First-principles data

When H-terminated 4H-SiC(0001) (one H per top Si) with 9.2 H per nm² replaced by Br (0.98 nm² surface cell) is calculated with r2SCAN+rVV10 (remark: a rebuilt layer, which a real surface needn't reach; on the hexagonally stacked one of this polytype's two terraces), the mean Bader charge per added bromine atom bonded to 1 Si is -0.70 e and the r(Br-Si), average bond length for added Br atoms bonded to 1 Si is 2.205 Å.

When Mg_Al–Hf_Al in sapphire (Al2O3) (charge -1, spin 1/2, about C3 symmetry, nucleus: Hf with 6 O at 2.05 to 2.14 Å, part of the defect and with the most spin) is calculated with r2SCAN on HSE06 geometries, the spin density integrated over the atom's Voronoi cell is 0.608 electrons.

We ran r²SCAN on an O atom (bonded to 2 In and 2 Zn; 3.45 Å from the defect) at an O vacancy (charge +2; the missing O was bonded to 2 In, 1 Ga and 1 Zn; nearest metals In at 1.9 Å, Ga at 2.0 Å, In at 2.6 Å, In at 2.9 Å and Zn at 3.2 Å) in a-InGaZnO (In:Ga:Zn = 3:1:2) (remark: not checked against measurements; a learned potential made the glass; includes a lasting rearrangement of the glass; without the cell's charged background, about 0.2 eV higher per unit of positive charge; with the core hole its sign may differ) and found that its initial-state chemical shift of the O 1s binding energy from its mean in the defect-free film is 0.04 eV and its ΔEB(O 1s, initial state) with respect to the same site in the defect-free cell is -0.09 eV.

When (0001)-oriented wurtzite Ga0.67Sc0.33N between short-circuited nitrogen-terminated ZrN(111) electrodes (thickness 8 cation layers, zigzag-chain ordering of the minority cation, B1-ZrN strained to the film's in-plane lattice, single domain, abrupt interfaces, P pointing from the first layer to the last) is calculated with r2SCAN+rVV10 (remark: not checked against measurements; an electrode reconstructed), the cation–anion polar displacement along the film normal in cation plane 1 is 0.52 Å, the cation–anion polar displacement along the film normal in cation plane 2 is 0.52 Å, the cation–anion polar displacement along the film normal in cation plane 3 is 0.54 Å, the cation–anion polar displacement along the film normal in cation plane 4 is 0.55 Å, the cation–anion polar displacement along the film normal in cation plane 5 is 0.55 Å and the cation–anion polar displacement along the film normal in cation plane 6 is 0.54 Å.